Relaxed structures from a DFT study of these cases:
- the reaction Ba* + F* + HNMe2(g) → Ba(NMe2)* + HF(g) at a top Ba atom (originally bonded to 7 F) on BaF2(111)
- the reaction Ba(NMe2)* + F* → Ba vacancy + BaF(NMe2)(g) at a top Ba atom (originally bonded to 7 F) on BaF2(111)
- the reaction Ba* + 2 F* → Ba vacancy + BaF2(g) at a top Ba atom (originally bonded to 7 F) on BaF2(111)
- the reaction Ba* + 2 F* + HNMe2(g) → Ba vacancy + BaF(NMe2)(g) + HF(g) at a top Ba atom (originally bonded to 7 F) on BaF2(111)
- the etch reaction BaF2(s) + HNMe2(g) → BaF(NMe2)(g) + HF(g) of bulk BaF2 (Fm-3m)
- the reaction Ba* + F* + Ga(NMe2)3(g) → Ba(NMe2)* + GaF(NMe2)2(g) at a top Ba atom (originally bonded to 7 F) on BaF2(111)
- the reaction Ba* + 2 F* + Ga(NMe2)3(g) → Ba vacancy + BaF(NMe2)(g) + GaF(NMe2)2(g) at a top Ba atom (originally bonded to 7 F) on BaF2(111)
- a top Ba atom (originally bonded to 7 F) carrying 1 NMe2 (the surface has 1 F fewer) on BaF2(111)

They can include metastable forms and reference structures, such as a clean host or a free molecule. Learned potentials proposed many of the starting structures, and made any amorphous part.

A slab (Ba27C2F53H6N), relaxed in r2SCAN+rVV10 with the first 18 atoms held:
89
Lattice="13.0726 0 0 6.5363 11.3212 0 0 0 27.5" pbc="T T F"
F 0 -0.001 6
F 4.357 -0.001 6
F 8.715 -0.001 6
F 2.179 3.773 6
F 6.536 3.773 6.001
F 10.894 3.773 6.001
F 4.357 7.547 6.001
F 8.715 7.547 6.001
F 13.072 7.547 6
Ba 4.357 2.515 6.801
Ba 8.715 2.515 6.802
Ba 13.072 2.515 6.801
Ba 6.536 6.289 6.801
Ba 10.893 6.289 6.801
Ba 15.251 6.289 6.801
Ba 8.715 10.063 6.801
Ba 13.072 10.063 6.801
Ba 17.43 10.063 6.801
F 2.178 1.257 7.707
F 6.536 1.258 7.704
F 10.894 1.258 7.707
F 4.359 5.032 7.712
F 8.715 5.031 7.706
F 13.072 5.03 7.706
F 6.536 8.804 7.711
F 10.893 8.804 7.704
F 15.25 8.805 7.704
F 4.356 2.518 9.438
F 8.717 2.516 9.434
F 13.074 2.515 9.44
F 6.539 6.287 9.437
F 10.894 6.286 9.435
F 15.25 6.287 9.437
F 8.712 10.063 9.437
F 13.069 10.064 9.433
F 17.43 10.065 9.436
Ba 2.179 1.257 10.35
Ba 6.536 1.258 10.341
Ba 10.895 1.256 10.349
Ba 8.715 5.029 10.343
Ba 13.074 5.031 10.348
Ba 10.892 8.804 10.341
Ba 15.248 8.806 10.346
Ba 4.362 5.038 10.358
Ba 6.531 8.8 10.355
F 17.422 7.553 11.246
F 8.714 0.007 11.253
F 2.191 3.78 11.267
F 6.543 3.77 11.257
F 10.886 3.778 11.265
F 8.716 7.54 11.251
F 13.065 7.544 11.253
F 6.536 11.31 11.265
F 10.897 11.318 11.255
F 2.175 1.259 12.984
F 6.54 1.269 12.986
F 10.897 1.26 12.984
F 8.678 5.047 13.005
F 13.072 5.025 12.984
F 4.418 5.055 13.015
F 6.542 8.755 13.01
F 10.881 8.793 12.984
F 15.201 8.835 12.98
Ba 8.708 0.005 13.893
Ba 6.561 3.743 13.895
Ba 2.189 3.776 13.896
Ba 10.906 3.766 13.898
Ba 8.739 7.537 13.887
Ba 13.062 7.548 13.892
Ba 17.379 7.581 13.92
Ba 6.537 11.311 13.898
Ba 10.892 11.318 13.888
F 4.363 2.502 14.657
F 8.727 2.517 14.689
F 13.082 2.511 14.684
F 10.893 6.278 14.68
F 15.215 6.282 14.681
F 8.724 10.061 14.663
F 13.061 10.068 14.691
F 17.416 10.1 14.685
N 6.284 6.481 15.49
H 4.868 4.918 15.692
H 7.184 8.353 15.939
C 5.622 5.468 16.278
C 6.941 7.387 16.409
H 6.289 4.696 16.734
H 7.885 7.005 16.862
H 5.064 5.884 17.139
H 6.306 7.654 17.274

A slab (Ba27C2F53H6N), relaxed in r2SCAN+rVV10 with the first 18 atoms held:
89
Lattice="13.0726 0 0 6.5363 11.3212 0 0 0 27.5" pbc="T T F"
F 0 -0.001 6
F 4.357 -0.001 6
F 8.715 -0.001 6
F 2.179 3.773 6
F 6.536 3.773 6.001
F 10.894 3.773 6.001
F 4.357 7.547 6.001
F 8.715 7.547 6.001
F 13.072 7.547 6
Ba 4.357 2.515 6.801
Ba 8.715 2.515 6.802
Ba 13.072 2.515 6.801
Ba 6.536 6.289 6.801
Ba 10.893 6.289 6.801
Ba 15.251 6.289 6.801
Ba 8.715 10.063 6.801
Ba 13.072 10.063 6.801
Ba 17.43 10.063 6.801
F 2.178 1.257 7.704
F 6.535 1.258 7.704
F 10.893 1.256 7.712
F 4.357 5.032 7.704
F 8.715 5.032 7.706
F 13.072 5.031 7.707
F 6.536 8.805 7.707
F 10.893 8.804 7.706
F 15.252 8.806 7.712
F 4.354 2.516 9.432
F 8.715 2.518 9.436
F 13.07 2.515 9.438
F 6.538 6.29 9.434
F 10.895 6.288 9.441
F 15.25 6.291 9.438
F 8.715 10.06 9.434
F 13.071 10.061 9.436
F 17.433 10.061 9.437
Ba 2.177 1.257 10.341
Ba 6.533 1.259 10.345
Ba 4.357 5.031 10.34
Ba 8.716 5.03 10.349
Ba 6.537 8.804 10.343
Ba 10.895 8.804 10.349
Ba 10.89 1.252 10.356
Ba 13.073 5.031 10.35
Ba 15.255 8.812 10.357
F 8.707 0.004 11.245
F 2.182 3.771 11.254
F 6.535 3.78 11.252
F 10.893 3.762 11.266
F 4.364 7.545 11.254
F 8.707 7.552 11.265
F 13.084 7.554 11.267
F 6.539 11.315 11.253
F 10.886 11.318 11.253
F 2.168 1.246 12.984
F 10.901 1.203 13.013
F 6.484 1.288 12.979
F 4.362 5.044 12.984
F 8.719 5.034 12.984
F 13.068 5.034 12.984
F 6.5 8.824 13.005
F 10.893 8.799 12.984
F 15.308 8.828 13.016
Ba 4.347 0.001 13.893
Ba 8.661 0.032 13.919
Ba 2.178 3.772 13.888
Ba 6.53 3.78 13.893
Ba 10.895 3.763 13.897
Ba 4.381 7.518 13.89
Ba 8.727 7.54 13.897
Ba 13.082 7.551 13.897
Ba 6.565 11.313 13.89
F 4.346 2.521 14.691
F 13.084 2.515 14.66
F 8.702 2.552 14.684
F 6.547 6.292 14.686
F 10.902 6.285 14.685
F 15.258 6.277 14.659
F 8.716 10.051 14.683
F 13.035 10.056 14.683
N 17.159 10.242 15.49
H 15.826 8.62 15.778
H 11.428 0.85 15.85
C 16.577 9.215 16.323
C 17.784 11.212 16.361
H 17.298 8.485 16.765
H 18.761 10.901 16.805
H 10.621 0.152 17.234
H 16.034 9.622 17.196

A slab (Ba27C2F53H6N), relaxed in r2SCAN+rVV10 with the first 18 atoms held:
89
Lattice="13.0726 0 0 6.5363 11.3212 0 0 0 27.5" pbc="T T F"
F 0 -0.001 6
F 4.357 -0.001 6
F 8.715 -0.001 6
F 2.179 3.773 6
F 6.536 3.773 6.001
F 10.894 3.773 6.001
F 4.357 7.547 6.001
F 8.715 7.547 6.001
F 13.072 7.547 6
Ba 4.357 2.515 6.801
Ba 8.715 2.515 6.802
Ba 13.072 2.515 6.801
Ba 6.536 6.289 6.801
Ba 10.893 6.289 6.801
Ba 15.251 6.289 6.801
Ba 8.715 10.063 6.801
Ba 13.072 10.063 6.801
Ba 17.43 10.063 6.801
F 2.178 1.258 7.707
F 6.536 1.257 7.708
F 10.895 1.258 7.708
F 4.359 5.032 7.711
F 8.714 5.03 7.705
F 13.072 5.031 7.707
F 6.535 8.805 7.705
F 10.892 8.804 7.704
F 15.251 8.804 7.708
F 4.358 2.518 9.439
F 8.716 2.512 9.435
F 13.074 2.516 9.44
F 6.537 6.288 9.435
F 10.894 6.285 9.435
F 15.253 6.288 9.439
F 8.712 10.065 9.435
F 13.07 10.062 9.436
F 17.427 10.065 9.435
Ba 2.18 1.259 10.348
Ba 6.535 1.257 10.35
Ba 8.712 5.024 10.342
Ba 13.075 5.032 10.348
Ba 6.529 8.805 10.343
Ba 10.889 8.802 10.343
Ba 10.894 1.257 10.35
Ba 4.368 5.038 10.358
Ba 15.25 8.804 10.35
F 8.704 7.539 11.239
F 8.715 0.001 11.258
F 2.193 3.781 11.265
F 6.544 3.766 11.268
F 10.888 3.777 11.264
F 13.068 7.548 11.256
F 17.427 7.557 11.266
F 6.536 11.314 11.264
F 10.894 11.316 11.257
F 2.175 1.258 12.985
F 6.542 1.252 12.995
F 10.897 1.259 12.988
F 8.678 5.038 12.991
F 13.072 5.026 12.984
F 4.435 5.073 13
F 6.526 8.77 12.989
F 10.866 8.789 12.983
F 15.239 8.819 12.994
Ba 0.004 -0.001 13.898
Ba 8.711 -0.001 13.896
Ba 6.57 3.739 13.926
Ba 2.192 3.78 13.888
Ba 10.9 3.774 13.898
Ba 8.694 7.532 13.872
Ba 13.058 7.546 13.889
Ba 17.412 7.593 13.931
Ba 10.886 11.309 13.89
F 4.356 2.499 14.655
F 8.735 2.505 14.7
F 13.085 2.52 14.681
F 10.879 6.288 14.666
F 15.232 6.292 14.658
F 8.709 10.047 14.669
F 13.063 10.059 14.686
F 17.426 10.091 14.698
H 4.669 5.17 15.358
N 6.458 6.317 15.515
C 5.357 5.586 16.107
H 8.046 7.468 16.403
H 5.67 4.727 16.744
C 7.195 6.823 16.66
H 4.725 6.201 16.785
H 7.61 6.023 17.304
H 6.569 7.445 17.331

A slab (Ba27C2F53H6N), relaxed in r2SCAN+rVV10 with the first 18 atoms held:
89
Lattice="13.0726 0 0 6.5363 11.3212 0 0 0 27.5" pbc="T T F"
F 0 -0.001 6
F 4.357 -0.001 6
F 8.715 -0.001 6
F 2.179 3.773 6
F 6.536 3.773 6.001
F 10.894 3.773 6.001
F 4.357 7.547 6.001
F 8.715 7.547 6.001
F 13.072 7.547 6
Ba 4.357 2.515 6.801
Ba 8.715 2.515 6.802
Ba 13.072 2.515 6.801
Ba 6.536 6.289 6.801
Ba 10.893 6.289 6.801
Ba 15.251 6.289 6.801
Ba 8.715 10.063 6.801
Ba 13.072 10.063 6.801
Ba 17.43 10.063 6.801
F 2.179 1.257 7.706
F 6.537 1.256 7.705
F 10.894 1.256 7.708
F 4.357 5.031 7.705
F 8.714 5.031 7.707
F 13.071 5.032 7.707
F 6.534 8.806 7.712
F 10.894 8.804 7.707
F 15.251 8.804 7.707
F 4.361 2.515 9.434
F 8.717 2.517 9.437
F 13.074 2.518 9.435
F 6.536 6.292 9.439
F 10.891 6.29 9.44
F 15.25 6.288 9.434
F 8.714 10.061 9.437
F 13.072 10.059 9.435
F 17.427 10.06 9.436
Ba 2.181 1.258 10.347
Ba 6.539 1.255 10.343
Ba 4.358 5.029 10.342
Ba 13.071 5.03 10.349
Ba 10.891 8.805 10.349
Ba 15.251 8.802 10.342
Ba 10.899 1.255 10.351
Ba 8.714 5.032 10.35
Ba 6.529 8.812 10.358
F 15.254 11.312 11.247
F 0.005 0.006 11.251
F 6.534 3.77 11.256
F 10.893 3.766 11.264
F 15.252 3.779 11.255
F 17.422 7.54 11.26
F 8.7 7.555 11.268
F 13.079 7.552 11.265
F 10.9 11.318 11.254
F 6.553 1.245 12.984
F 10.892 1.22 12.997
F 2.22 1.284 12.984
F 4.353 5.039 12.988
F 8.718 5.032 12.986
F 13.069 5.035 12.985
F 6.462 8.834 13.013
F 10.892 8.799 12.984
F 15.291 8.815 13.002
Ba 0.039 0.04 13.925
Ba 4.37 0.001 13.892
Ba 2.183 3.776 13.894
Ba 6.542 3.765 13.89
Ba 10.892 3.766 13.898
Ba 13.06 7.542 13.897
Ba 17.401 7.505 13.898
Ba 8.702 7.552 13.895
Ba 15.246 11.307 13.886
F 4.369 2.518 14.69
F 8.711 2.508 14.669
F 13.084 2.552 14.688
F 6.529 6.276 14.658
F 10.882 6.29 14.684
F 15.237 6.287 14.694
F 8.745 10.058 14.676
F 13.078 10.053 14.673
N 17.623 10.292 15.5
H 6.081 8.825 15.551
H 10.004 0.704 16.11
C 18.415 9.313 16.207
C 16.939 11.08 16.507
H 17.84 8.488 16.694
H 5.936 9.748 17.035
H 16.096 10.56 17.014
H 11.076 0.074 17.326

A molecule (BaC2FH6N), relaxed in r2SCAN+rVV10:
11
BaC2FH6N
Ba -1.421 2.114 -0.385
F -2.978 2.488 1.136
N -0.092 0.155 -0.047
C -0.022 -0.916 0.912
C 0.909 -0.013 -1.064
H 0.957 -0.97 1.423
H -0.183 -1.911 0.456
H -0.785 -0.789 1.687
H 1.944 -0.012 -0.671
H 0.866 0.805 -1.806
H 0.803 -0.952 -1.641
